{"formula": "hydroxylated monoclinic ZrO2(-111), with 4.5 bridging OH per nm²", "case": "surface Zr atom (bonded to 7 O; 2.0 Å below the surface's top heavy atom; one of 6 alike)", "xc": "PBEsol ΔSCF on r2SCAN+rVV10 geometries", "remark": "its lab check passed, but had no case like this; less sure for a transition metal in a compound", "core-level Zr 3d5/2 binding-energy shift (relative to the substrate's own line) [eV]": 0.14}